A (0 0 1) slab of SbP5 [P21/m] (10.8 Å film) was studied in r2SCAN+SOC, where its valence band maximum below the vacuum level equals 4.99 eV.
The point defect V_K^× in K2MgCoH6 [P-3] (30-atom cell) was studied in rev-vdW-DF2, where its density of states within about 0.4 eV of the Fermi energy equals 0.234 states/eV per atom.
Y6Bi2SbO6 [Fmmm] was studied in GGA-PBEsol (remark: doubtful: it relaxed to a cell whose proportions differ from the given one's by over 8%), where its volume per atom equals 19.4 Å³ per atom.
A (1 0 0) slab of Mg2AgAlSe4 [I-42m] (5.9 Å film) was studied in r²SCAN, where its valence band maximum below the vacuum level equals 6.02 eV.
A (0 1 0) slab of Ca2Zn3In [Cm] (6.8 Å film) was studied in MACE-MPA-0 (machine-learned potential), where its E_surf equals 0.77 J m⁻².
Within rev-vdW-DF2, an atomically thin sheet of TaSeTe [P3m1] (1 layer) is found to have a theoretical energy gap of 0.00 eV.
Within r2SCAN+D3(BJ), the point defect Zr_Cu in orthorhombic SrCuO2 (1 in 8) (remark: doubtful: it includes the strain energy of another functional's geometry) is found to have a substitution energy E_sub of -4.90 eV.
Within r2SCAN+D3(BJ), Sn substituting for Al in AlB2 [P6/mmm] (1 in 8) is found to have a density of states within about 0.4 eV of the Fermi energy of 0.133 states/eV per atom.
The point defect Bi_Ta^× in rhombohedral double perovskite Ba2BiTaO6 (40-atom cell, from the pure elements) was studied in MACE-MPA-0 (machine-learned potential), where its E_form equals 7.26 eV.
Within TM, a neutral Ge vacancy in PdGeS [Pca21] (24-atom cell, from the pure elements) (remark: doubtful: it includes the strain energy of another functional's geometry) is found to have an E_form of 3.29 eV.
Within SG4, the point defect V_Se^× (site 6 of 7) in GeGa4Se7 [Pc] (48-atom cell, from the pure elements) (remark: doubtful: it includes the strain energy of another functional's geometry) is found to have an E_form of 1.86 eV.
The point defect Pd_Cr in Cu3Au-type CrPt3 (25% Pd) was studied in GGA-PBEsol, where its density of states within about 0.4 eV of the Fermi energy equals 1.194 states/eV per atom, its spin polarization near E_F equals 40.76 %, its net spin magnetisation per cell equals 6.226 μB and its maximum local spin moment equals 2.460 μB.
A (1 1 0) slab of CsVSe3 [C2221] (6.5 Å film) was studied in MACE-MPA-0+D3(BJ) (machine-learned potential) (remark: doubtful), where its E_surf equals 0.30 J m⁻².
Within MACE-MPA-0 (machine-learned potential), Ba2AlSiP [P21/m] is found to have an enthalpy of formation of -0.62 eV/atom.
A (1 0 0) slab of RbNaO [P4/nmm] (10.1 Å film) was studied in BLYP+D3(BJ), where its E_vac − E_CBM equals 0.41 eV.
A (1 0 0) slab of LaFe2AlO6 [Imm2] (8.4 Å film) was studied in HSE06, where its theoretical energy gap equals 2.10 eV.
Within BEEF-vdW, MnInSn [P4/mbm] (remark: doubtful: it includes the strain energy of another functional's geometry) is found to have an enthalpy of formation of 0.10 eV/atom.
Fe3Ni4Pd [Cmmm] was studied in optPBE-vdW (remark: doubtful: it includes the strain energy of another functional's geometry), where its ΔE_mix vs. Cmmm Fe3Pd5 and Cmmm Fe3Ni5 equals 16.89 meV/atom.
Within GGA-PBEsol, a (1 1 0) slab of Co2ZnGe [P4/mmm] (6.0 Å film) is found to have a density of states within about 0.2 eV of the Fermi energy of 1.013 states/eV per atom.
A (11-20) slab of ordered YAs0.5Sb0.5 [P63/mmc] (8.3 Å film) was studied in HSEsol, where its theoretical energy gap equals 0.34 eV.
Within SevenNet-l3i5 (machine-learned potential), cubic KTO is found to have an isotropic aggregate V_P of 7.037 km/s, an isotropic aggregate V_S of 4.089 km/s and a Debye temperature derived from elastic moduli of 573.1 K. Measurements on KTaO3 (Pm-3m) find a Debye temperature of 594 K (cubic perovskite, from elastic constants).
NiCu5Al6 [Cmmm] was studied in r2SCAN+rVV10, where its enthalpy of formation equals -0.28 eV/atom.
Within LDA, Sc2AsPO6 [R3m] is found to have a directionally averaged hole effective mass (harmonic mean) of 3.784 m_e, a Voigt–Reuss–Hill shear modulus of 30.11 GPa, a polycrystalline Young's modulus (Hill) of 81.99 GPa, an elastic constant C11 of 198.8 GPa, an elastic constant C12 of 129.3 GPa and an elastic constant C13 of 66.47 GPa.
Within r²SCAN, a (1 1 0) slab of ordered Zr0.75Ti0.25Rh [P4/mmm] (8.8 Å film) is found to have a work function Φ of 3.89 eV.
Within GGA-PBEsol, a neutral H interstitial in AuCu5Sn4 [P1] (30-atom cell) is found to have a density of states within about 0.4 eV of the Fermi energy of 0.305 states/eV per atom.
Within HSE06, Sr2AlBiO6 [I4/m] is found to have a lattice parameter along the a axis of 5.559 Å, a c of 8.030 Å, a mass per unit volume of 6.788 g/cm^3, an average nearest-neighbour interatomic distance of 2.073 Å and a shortest interatomic distance d_min of 1.918 Å.
A (1 0 1) slab of Ti4NbGe3 [I4/mcm] (11.3 Å film) was studied in r²SCAN, where its density of states within about 0.2 eV of the Fermi energy equals 0.862 states/eV per atom.
Within r²SCAN, SrIrGe3 [Fmm2] is found to have a density of states within about 0.4 eV of the Fermi energy of 0.356 states/eV per atom.
Sb substituting for Cd (next to 4 Te) in Cd4STe3 [Pmm2] (1 in 16) was studied in r²SCAN (remark: doubtful), where its substitution energy E_sub equals 2.66 eV.
A (110)-cut slab of Co2PtAl3 (about 8 Å thick (on the ordered crystal's own axes), with Si for the outermost Al) was studied in HSE06 (remark: doubtful), where its work function Φ equals 4.93 eV.
Within HSE06, the point defect V_Ga^× (site 4 of 6) in Ga3NPAs [P3m1] (36-atom cell) is found to have a theoretical energy gap between occupied and unoccupied states of 0.000 eV and a maximum local spin moment of 0.823 μB.
Within GGA-PBEsol, Mg8Bi [I4/mmm] is found to have a volume per atom of 23.3 Å³ per atom.